We ran rev-vdW-DF2//r²SCAN+rVV10 on the ligand transfer F* + GeCl4 → Cl* + GeFCl3, which hands Cl to a top Mg atom (originally bonded to 5 F) on (110) surface of MgF$_2$ (1.58 nm² surface cell) (remark: not checked against measurements; the ligand ends on another atom) and found that its reaction energy from the separated reactants to the separated products is 0.53 eV.

We ran optB88-vdW//rev-vdW-DF2 on breakdown of CHCC(O)CHCHCC already adsorbed on rhodium (100) into CCCHCHCO* and CHC* (remark: not checked against measurements) and found that its ΔE$_{rxn}$ (species adsorbed separately) is -0.54 eV.

We ran optB88-vdW//rev-vdW-DF2 on the dissociation of adsorbed N$_2$H$_4$ into adsorbed NH$_2$NH and H on Ir(100) (remark: not checked against measurements) and found that its ΔE$_{rxn}$ (species adsorbed separately) is -0.36 eV.

When the ligand transfer F* + GaCl3 → Cl* + GaFCl2, which hands Cl to a top Li atom (originally bonded to 5 F) on LiF(100) (1.18 nm² cell) is calculated with rev-vdW-DF2//r²SCAN+rVV10 (remark: not checked against measurements; the product has a lower form), the reaction energy from the separated reactants to the separated products is 2.17 eV.

We ran optB88-vdW//rev-vdW-DF2 on the reaction CH3OH* → CH3* + OH* on Mo(321) precovered with 3.6 N(CH3)2 per nm² (1.11 nm² cell) (remark: not checked against measurements) and found that its ΔE$_{rxn}$ (species adsorbed separately) is -2.07 eV.

When the reaction La-O + HBr → La-Br + H-O of one molecule with one La-O bond in amorphous LaAlO3 (at one 2.67 Å bond picked as typical, with the attacked La bonded to 7 O, and the leaving O to 1 Al and 3 La at angles of 100°, 102° and 103° to the bond) is calculated with rev-vdW-DF2 on r²SCAN+rVV10 geometries (remark: the same calculation in r2SCAN+rVV10 missed its lab check on reaction energies; a learned potential made the glass; other bonds change too; the search is unsure in glasses with a metal; the molecule falls apart with no barrier; includes a lasting rearrangement of the glass), the Δ$_r$E relative to the infinitely separated molecule and glass, negative if exoergic is 0.39 eV.

We ran RPBE//rev-vdW-DF2 on the reaction SiH2OH* → SiH2* + OH* on Mo/Si-terminated tetragonal MoSi2(110) (remark: not checked against measurements) and found that its ΔE$_{rxn}$ (species adsorbed separately) is 0.12 eV.

When the decomposition of adsorbed Al(N(CH3)2)Cl2 to adsorbed AlCl2 and N(CH3)2 on aluminum-terminated NiAl(100) is calculated with optB88-vdW//rev-vdW-DF2 (remark: this method puts whole depositions too far uphill), the ΔE$_{rxn}$ (species adsorbed separately) is 0.33 eV.

We ran rev-vdW-DF2 on Al(CH$_3$)F$_2$* → Al(CH$_3$)F* + F* on the Al-terminated Ni$_2$Al$_3$(10$\bar{1}$1) surface (remark: this method puts whole depositions too far uphill) and found that its ΔE$_{rxn}$ (species adsorbed separately) is 0.42 eV.

We ran rev-vdW-DF2//r²SCAN+rVV10 on the etch step (*N)2(*NH)Ti(NH2) + HF(g) → (*N)2(*NH)TiF + NH3(g) (HF replacing NH2; Ti in place of the reacting Si atom) on β-Si$_3$N$_4$(0001) with NH$_2$ and NH coverages of 6.0 and 6.0 nm⁻² (1.50 nm² surface cell) (remark: not checked against measurements) and found that its reaction energy from separated reactants to separated products is -1.30 eV, its energy of the adsorbed products relative to the separated reactants is -1.52 eV and its E$_{des}$ of the gaseous product is 0.22 eV.

When the reaction cyclo[CH(SiCl)CHCHCHCH]* → cyclo[CH(Si)CHCHCHCH]* + Cl* on Si/Ti-terminated Ti5Si3(0001) is calculated with r²SCAN+rVV10//rev-vdW-DF2 (remark: not checked against measurements; run without spin, with rev-vdW-DF2's change with spin added; the program warned about an electronic state), the ΔE$_{rxn}$ (species adsorbed separately) is -1.30 eV.

We ran optB88-vdW//rev-vdW-DF2 on the formation of Ta(CH$_3$O)$_3$N* and CH$_3$OH* from Ta(CH$_3$O)$_4$N* and H* on the nitrogen-terminated (10$\bar{1}$1) facet of ε-TaN (remark: this method puts whole depositions too far uphill) and found that its ΔE$_{rxn}$ (species adsorbed separately) is 0.67 eV.